First-principles data

CaCrP2O7 (space group P-1), at a temperature of 300 K | r2SCAN+U | lattice thermal conductivity: 3.6 W/(m K) | isotopically pure lattice thermal conductivity: 3.6 W/(m K) | lattice thermal conductivity in 100 nm grains: 2.9 W/(m K) | lattice thermal diffusivity: 1.6 mm²/s | isochoric heat capacity: 2.26 MJ/(m³ K) | heat capacity weighted anharmonic linewidth percent of frequency: 2.1
CoVO3 (space group P-1) | r2SCAN+U | rms displacement along one axis at 298 K (Co): 0.070 Å | rms displacement along one axis at 298 K (V): 0.062 Å | rms displacement along one axis at 298 K (O): 0.074 Å